HSE06 + transition-state theory with a kT/h prefactor predicts that a Ge dangling bond bonded to two Si atoms and one Ge atom near the interface between SiO₂ and fully relaxed Si₀.₇₅Ge₀.₂₅(001) (0.9 Å into the Si0.75Ge0.25 from interface 1, total charge 0, reaction: Ge-H → bare Ge + H in a nearby bond) (remark: one path at one site in one model; more than one step, with one saddle converged; the products have a lower arrangement; this method missed its lab check) has a log10 of the zero-point-corrected reverse rate per second (at 125 °C) of 9.9 and a log10 of the zero-point-corrected reverse rate per second (at 400 °C) of 11.3. DD-r2SCAN predicts that Sc on Si's site in 3C-SiC in F-43m (net spin 1 μB at charge 0 and 0 μB at charge -1) has a transition level above valence band (0/-1) of 0.73 eV and a transition level below conduction band (0/-1) of 1.87 eV. Experiment gives SiC (6H, P63mc) a defect level above the valence band of 0.24 eV (for Sc, acceptor, thermal ionisation). Experiment gives SiC (phase not stated) a defect level above the valence band of 0.5 eV (for Sc, acceptor, thermal activation energy at low concentration). r2SCAN+rVV10 on rescaled r2SCAN geometries predicts that B at a vacancy trap on the Nb sublattice of Nb₄N₃ in #139 (B–vacancy complex on the most favourable inequivalent Nb site, 5-fold Nb coordination, with vacancy formation, B drawn from B₂H₆ giving off H₂, Nb reservoir the pure element) (remark: not checked against measurements; a site further from the vacancy may bind it more) has a solution energy (without zero-point energy) of 1.03 eV and a solution energy (with zero-point energy from r2SCAN) of 0.70 eV. r2SCAN+rVV10 gives the reaction Si-O + HBr → Si-Br + H-O of one molecule with one Si-O bond in amorphous Si4O5N2 (at one 1.66 Å bond picked as typical, with the attacked Si bonded to 3 O and 1 N, and the leaving O to 2 Si at an angle of 93° to the bond, with the molecule beside it, before it reacts) (remark: a learned potential made the glass) a distance from the attacked Si to the leaving O of 1.66 Å, a distance from the attacked Si to the molecule's Br of 3.23 Å, a distance from the molecule's Br to the transferred H of 1.44 Å and a distance from the leaving O to the transferred H of 2.91 Å. r2SCAN gives titanium interstitial in amorphous W₆₄B₂₀N₁₆ (optimized from starting points in the largest free-volume pockets, avg. over sites) (remark: this method missed its lab check; a learned potential made the glass; the glass settled further at some sites; some hops don't start from their lowest state; single hops understate the barrier to diffusion) a barrier of the easiest single hop of 2.22 eV and a solution energy at the easiest hop's saddle (against bulk Ti) of 1.23 eV. r2SCAN molecular dynamics gives the recoil ejection of Cl from the surface of rearranged form of amorphous InGaZnO4 with OH, then modified (added HCl: 3.4 per nm²) (kick along the outward normal to the Cl atom, which has 1 Cl-Zn bond to the surface and is outermost, 1.16 nm² cell at 0 K, one trajectory after a recoil of 5.656 eV) (remark: the fragment may still share charge with the slab where its flight was stopped; a learned potential made the glass) a greatest force pulling the Cl back of 1.81 eV/Å, a rise of the Cl at the greatest force of 1.10 Å, an angle of its flight from the normal (as the Cl comes clear) of 32 degrees, a kinetic energy of its lateral motion (as the Cl comes clear) of 0.41 eV, a kinetic energy of the slab (as the Cl comes clear) of 0.35 eV and a largest displacement in the slab (as the Cl comes clear) of 0.44 Å. PBEsol ΔSCF on r2SCAN+rVV10 geometries gives an N atom (bonded to 3 C, and to Zr of the surface) of intact adsorbed NEt3 on hydroxylated m-ZrO₂(-111) at a bridging OH coverage of 4.5 nm⁻² (coverage 0.75 × 10¹⁴ cm⁻²) (remark: its lab check passed, but had no case like this) a core-level N 1s binding energy (from the vacuum level of the adsorbate-free surface, calibrated to one measured line) of 404.12 eV. HSE06 predicts that an O vacancy with added 2 H near the interface of HfO2/SiO2 on Si(001) (0.1 Å inside the amorphous SiO₂ layer from interface 1, the top (001) Si face) (remark: one site in one model; one charge is only metastable; the passivant doesn't stay bonded at the defect; this method missed its lab check) has a transition level above valence band of Si (+2/0) of -1.02 eV and a transition level above valence band of Si (+1/0) of -2.13 eV. PBEsol ΔSCF on r2SCAN+rVV10 geometries predicts that a surface N atom (bonded to 3 Ga, and to C of the adsorbate; level with the adsorbate-free surface's top heavy atom) beside intact adsorbed CO on clean GaN(10-10) slab (coverage 1.01 × 10¹⁴ cm⁻²) (remark: its lab check passed, but had no case like this) has a core-level N 1s binding energy (from the vacuum level of the adsorbate-free surface, calibrated to one measured line) of 402.30 eV and a core-level N 1s binding-energy shift (relative to the substrate's own line) of 0.22 eV. binary-encounter-Bethe (BEB) theory on Hartree-Fock orbitals with an ωB97M-V threshold gives gaseous SbCl2(NEt2) (name: dichloro(diethylamido)antimony) (remark: not checked against measurements) an electron-impact ionization rate coefficient (Maxwellian electrons, kT = 2 eV) of 5.5e-16 m³/s, an electron-impact ionization rate coefficient (Maxwellian electrons, kT = 3 eV) of 4.4e-15 m³/s, an electron-impact ionization rate coefficient (Maxwellian electrons, kT = 5 eV) of 2.9e-14 m³/s and an electron-impact ionization rate coefficient (Maxwellian electrons, kT = 10 eV) of 1.6e-13 m³/s. r2SCAN predicts that a missing Si atom close to the Si₂N₂O/Si(001) heterointerface (site bonded to 2 N + 2 Si, 0.9 Å into Si from interface 1) (remark: one site in one model; one charge is only metastable; a nearby site is lower; a lower state of another sort isn't counted; includes a wider rearrangement of the stack; its rebonding leaves an atom further out short of a bond; not converged with the cell's size; the same calculation in HSE06 missed its lab check) has a transition level above valence band of Si (-2/-3) of 1.38 eV. optB86b-vdW on r2SCAN geometries predicts that solute Sn atoms in Ta₄N₅ in #87 (chemical-potential range limited by precipitation of the pure elements or by vacancies forming spontaneously, without other compounds as competing phases) (remark: not checked against measurements) has an equilibrium activation energy of diffusion as an interstitial, from its most stable site (Ta-rich) of 5.38 eV and an equilibrium activation energy of diffusion as an interstitial, from its most stable site (N-rich) of 7.27 eV. LAK on r2SCAN geometries predicts that an O atom (bonded to 1 In and 3 Ga; 2.71 Å from the defect) at an O vacancy holding two H (charge 0; as two H on metals; the missing O was bonded to 2 Ga; nearest metals Ga at 1.7 Å, Ga at 1.9 Å, Ga at 2.6 Å, In at 3.4 Å and In at 3.5 Å) in amorphous In-Ga oxide (In:Ga = 1:2) (remark: such values missed their lab check; a learned potential made the glass; includes a lasting rearrangement of the glass) has a quadrupole coupling C_Q of ¹⁷O of 2.19 MHz. rev-vdW-DF2//r2SCAN+rVV10 gives the etch step H(g) → H (on the site's neighbour Ge), with the surface's Ge-Ge parted (the first reaction of H• near the Ge-Ge back bond of (*Ge)2GeH2; once the site has reacted with 1 H2) on H/Ge(100)-(2×1) with H-Ge-Ge-H dimers (1.28 nm² slab model) (remark: not checked against measurements) a reaction energy (from the separated reactants to the product) of -1.06 eV. r2SCAN+rVV10 predicts that a shorted capacitor of wurtzite Al0.67Sc0.33N (0001) between Ti-ended TiN(111) electrodes (8 cation planes thick, ordered alloy with zigzag chains of the rarer cation, rock-salt TiN strained to fit the film, abrupt single-domain model, with W in place of the metal of the electrode's first plane at its top interface, polarized away from the top interface, at the interface that the polarization points toward) (remark: not checked against measurements; the electrode is strained by up to 5.6%; an electrode reconstructed) has an areal density of contacts from the film's Sc to the electrode's Ti of 25.3 per nm², a shortest length of contacts from the film's Sc to the electrode's Ti of 2.79 Å, a mean length of contacts from the film's Sc to the electrode's Ti of 3.66 Å, an areal density of contacts from the film's Al to the electrode's Ti of 21.7 per nm², a shortest length of contacts from the film's Al to the electrode's Ti of 2.96 Å and a mean length of contacts from the film's Al to the electrode's Ti of 2.99 Å. r2SCAN+rVV10 gives TiI4 adsorbed on TiN(111), with a full layer of NH in the places of the next N (coverage 1.08 per nm², intact) (remark: not checked against measurements; an idealized termination) an adsorption energy (negative if bound) of -1.42 eV. r2SCAN + T-matrix and Boltzmann transport predicts that Si on N's site in wurtzite AlN in P63mc (charge +1, 2 unpaired electrons, no free-carrier scattering, 1e20 defects/cm³, averaged over directions) (remark: this method missed its lab check on dopants that give free carriers; the defect's scattering is probably a little low; leaves out scattering by the defect's spin or reorientation) has a reduction of the lattice thermal conductivity at 300 K of 73 % and an added thermal resistivity at 300 K of 8.0 m K/kW. r2SCAN predicts that gallium on the arsenic site near the interface of Al₂O₃ on cation-terminated In₀.₅Ga₀.₅As(001) (in the In₀.₅Ga₀.₅As slab, 0.7 Å away from its lower cation-terminated (001) boundary with Al₂O₃ (interface no. 2), bonded neighbours 2 Ga and 2 In) (remark: one site in one model; a metastable level in HSE06; includes a wider rearrangement of the stack; the defect moves or rebonds away from this site; not converged with the cell's size; the same calculation in HSE06 missed its lab check) has a transition level above valence band of In0.5Ga0.5As (+1/0) of 0.11 eV. ωB97M-V/SMD//B3LYP-D4 gives the aqueous cleavage of the Si-Si bond of Si(OH)3-Si(SiH3)(GeH3)2 (a cluster model of SiGe) by HF2⁻ (3 further explicit waters, etchant at 1 mol/L, associative path) (remark: this method missed its lab check) a gas-phase electronic part of the Gibbs energy barrier at 25 °C of -106.8 kJ/mol, a continuum solvation part of the Gibbs energy barrier at 25 °C of 82.0 kJ/mol, a zero-point part of the Gibbs energy barrier at 25 °C of 16.7 kJ/mol, a thermal enthalpy part of the Gibbs energy barrier at 25 °C of -3.3 kJ/mol and an entropic (-TΔS) part of the Gibbs energy barrier at 25 °C of 63.4 kJ/mol. PBEsol gives diffusion of the interstitial O along the coincidence interface of C54 TiSi2(001) with bcc Ta(110) (matched at 6:15 surface cells, rotated by 10.7°, Ta strained by 1.6% and 0.2%, with a the shortest axis and c the longest) (remark: the same calculation in r2SCAN missed its lab check; an idealized interface; the defect probably lies lower away from the interface) a segregation energy from the same defect in bulk TiSi2 (negative if bound) of -2.71 eV. r2SCAN gives Clᵢ in TaSi₂ in #180 (additional low-lying site, Cl located 0.87 Å from the nearest unrelaxed Si position and adjacent to 5 Si and 2 Ta, host Si relaxed away from the lattice sites) (remark: not checked against measurements) a relative energy (above r2SCAN's most stable site, which has Cl next to 6 Si and 2 Ta, host Si displaced off the lattice sites; without zero-point energy) of 0.04 eV. LAK on r2SCAN geometries gives an O atom (bonded to 2 In and 1 Ga; 2.76 Å from the defect) at interstitial H (charge -1; as a hydroxyl; nearest metals Ga at 2.3 Å, Ga at 2.6 Å, In at 2.6 Å, Ga at 2.7 Å and In at 2.7 Å) in In-Ga-O in the amorphous phase (In:Ga at. ratio 1:1) (remark: such values missed their lab check; a learned potential made the glass; metals trap two of the electrons, and in HSE06 such forms are almost never as stable as charge +1; includes a lasting rearrangement of the glass) a quadrupole coupling C_Q of ¹⁷O of 5.46 MHz. r2SCAN gives an O vacancy holding one H (charge 0; as H on metal; the missing O was bonded to 2 Ga and 1 Zn; nearest metals Ga at 1.8 Å, Ga at 1.8 Å, Zn at 1.9 Å, Zn at 3.3 Å and Zn at 3.4 Å) in Ga-Zn-O in the amorphous phase (Ga:Zn at. ratio 1:5) (remark: not checked against measurements; a learned potential made the glass; it may ionize in a larger cell; this form is never the stable one in HSE06) a standard deviation of the whole ESR pattern from In, Ga and H hyperfine splittings of 116.0 mT, a standard deviation of the whole ESR pattern from In, Ga and H hyperfine splittings (without the nucleus that adds most) of 3.1 mT and a participation ratio of the spin (as a share of a cell of about 150 atoms) of 0.031. r2SCAN with HSE06 band edges + a polaron self-interaction correction predicts that Si_S in zinc-blende ZnS (best-case growth conditions for incorporation, μ_Si = 0 eV and μ_S = -1.97 eV with the elemental standard states as zero) (remark: not checked against measurements) has a formation energy with Fermi level at valence band top (charge -1) of 4.69 eV.